Computed values

With r2SCAN+rVV10, we obtain for tetragonal thorium nitride iodide (space group P4/nmm, tetragonal) a distance between the nearest thorium and nitrogen atoms of 2.35 Å and a distance between the nearest thorium and iodine atoms of 3.51 Å.
With r2SCAN meta-GGA, we obtain for orthorhombic KGd2CuS4 (potassium gadolinium copper sulfide) (space group Cmcm, orthorhombic) a distance between the nearest copper and sulfur atoms of 2.32 Å, a distance between the nearest gadolinium and sulfur atoms of 2.73 Å and a distance between the nearest potassium and sulfur atoms of 3.14 Å.
Calculations on tetragonal Sr3Ti2O5F4 (space group I4/mmm, tetragonal) with r2SCAN meta-GGA yield a distance between the nearest titanium and oxygen atoms of 1.92 Å, a distance between the nearest titanium and fluorine atoms of 1.96 Å, a distance between the nearest strontium and fluorine atoms of 2.45 Å and a distance between the nearest strontium and oxygen atoms of 2.75 Å.
With r2SCAN+rVV10, we obtain for wurtzite-stannite Ag2HgSnS4 a distance between the nearest tin and sulfur atoms of 2.41 Å, a distance between the nearest silver and sulfur atoms of 2.51 Å and a distance between the nearest mercury and sulfur atoms of 2.53 Å.
Calculations on Cu2ZnSiTe2Se2 (space group C2) with r2SCAN meta-GGA yield a distance between the nearest silicon and selenium atoms of 2.33 Å, a distance between the nearest copper and selenium atoms of 2.41 Å, a distance between the nearest zinc and selenium atoms of 2.50 Å and a distance between the nearest silicon and tellurium atoms of 2.54 Å.
With r2SCAN+rVV10, we obtain for 1T-Gd2CCl2 a distance between the nearest gadolinium and carbon atoms of 2.56 Å and a distance between the nearest gadolinium and chlorine atoms of 2.78 Å.
With r2SCAN meta-GGA, we obtain for monoclinic AgSnO(PO4) (space group C2/c, monoclinic) a distance between the nearest phosphorus and oxygen atoms of 1.54 Å, a distance between the nearest tin and oxygen atoms of 1.95 Å and a distance between the nearest silver and oxygen atoms of 2.23 Å.
With r2SCAN meta-GGA, we obtain for orthorhombic Y2GeNbN5 (space group Cmc21, orthorhombic) a distance between the nearest germanium and nitrogen atoms of 1.85 Å, a distance between the nearest niobium and nitrogen atoms of 1.97 Å and a distance between the nearest yttrium and nitrogen atoms of 2.38 Å.
With r2SCAN meta-GGA, we obtain for orthorhombic Bi3TeO7 (space group C2221, orthorhombic) a distance between the nearest tellurium and oxygen atoms of 1.98 Å and a distance between the nearest bismuth and oxygen atoms of 2.24 Å.
With r2SCAN meta-GGA, we obtain for orthorhombic BiRh3O6 (bismuth rhodium oxide) (space group Cmmm, orthorhombic) a distance between the nearest rhodium and oxygen atoms of 1.97 Å and a distance between the nearest bismuth and oxygen atoms of 2.33 Å.
Calculations on orthorhombic BaNdFe2O5 (barium neodymium iron oxide) (space group Pmma, orthorhombic) with r2SCAN+U yield a distance between the nearest iron and oxygen atoms of 1.88 Å, a distance between the nearest neodymium and oxygen atoms of 2.47 Å and a distance between the nearest barium and oxygen atoms of 2.82 Å.
With r2SCAN meta-GGA, we obtain for tetragonal SrCa2Ti2O7 (strontium calcium titanium oxide) (space group I4/mmm, tetragonal) a distance between the nearest titanium and oxygen atoms of 1.91 Å, a distance between the nearest calcium and oxygen atoms of 2.24 Å and a distance between the nearest strontium and oxygen atoms of 2.74 Å.